c-silicon, Au-H pair (Au_Si–Hᵢ), charge +1, spin 1/2, about C1 symmetry, nucleus: Si with 4 Si at 2.35 to 2.36 Å, 3.8 Å from the atom with the most spin
functional: HSE06 hybrid DFT
remark: the isotropic part lacks core polarization
principal ²⁹Si hyperfine value (smallest in size): -12.4 MHz
principal ²⁹Si hyperfine value (middle in size): -12.9 MHz
principal ²⁹Si hyperfine value (largest in size): -26.7 MHz

4H-silicon carbide, P-H pair (P_Si–Hᵢ), 4H polytype, charge +1, spin 1/2, on the hexagonal site of Si, about C3v symmetry, nucleus: Si with 4 C at 1.86 to 1.93 Å, 2.65 Å from the atom with the most spin, mean of 3 alike
functional: HSE06 hybrid DFT
remark: this charge is never the stable one; the isotropic part lacks core polarization
principal ²⁹Si hyperfine value (smallest in size): -41.0 MHz
principal ²⁹Si hyperfine value (middle in size): -42.0 MHz
principal ²⁹Si hyperfine value (largest in size): -45.1 MHz